DFT results

Crystal, Space group, System, Functional, Remark, Calculated band gap [eV]
Y₂PbTe₄, C2/m, -, HSE, -, 1.14
ZrTiSn, P4/nmm, "(100) surface, 9.9 Å film", r²SCAN, -, 0.00
Pt₂Ni, I4₁/amd, "(001) facet, 11.4-Å-thick slab", vdW-DF-C09, -, 0.00
Gd₂O₂Te (gadolinium oxytelluride), I4/mmm, -, HSE, -, 1.78
YScSe₂, R3m, "(112̄0) facet, 5.7-Å-thick slab", HSE, -, 0.00
AlNbC2, R-3m, "(11-20) surface, 9.3 Å film", HSE, -, 0.00
V₂CSn MAX phase, -, "(112̄0) facet, 7.7-Å-thick slab", HISS, -, 0.00
CdI2-type vanadium(II) bromide, -, "atomically thin sheet, 1L", GW (G₀W₀@r²SCAN), not the ground state, 4.70